First-principles data

Formula; Space group; System; measured; Theory; Result
CoNi2Si6; Immm, No. 71; at 2.5 gigapascals; -; DFT-PBEsol; DOS within ~0.2 eV of E_F 0.137 states/eV per atom
Fe3Ni2; P4/mmm, No. 123; biaxial ε_∥ = +1.2%, (001) plane; unstrained Fe0.6Ni0.4 (alloy, Fm-3m): ordered moment = 2.44 μB (polycrystal, for Fe, 298 K, disordered, neutron scattering); DFT-PBE; "DOS within ~0.2 eV of E_F 0.692 states/eV per atom; spin polarization around the Fermi energy -48.22 %; largest on-site spin moment 2.669 Bohr magnetons; strain energy 1.788 meV atom⁻¹; mean biaxial stress (tension positive) 2.385 GPa"
PdNiSi; F-43m; -; -; DFT (LDA); "DOS within ~0.2 eV of E_F 0.569 states/eV per atom; Fermi-surface average of v_F 7.073 10⁵ m/s; stiffness matrix element C11 206.8 GPa; stiffness matrix element C12 175.9 GPa; stiffness matrix element C44 -6.76 GPa"
AlCu; R-3m, No. 166; -; -; DFT-PBEsol; "DOS within ~0.2 eV of E_F 0.326 states/eV per atom; Fermi-surface average of v_F 9.596 10⁵ m/s"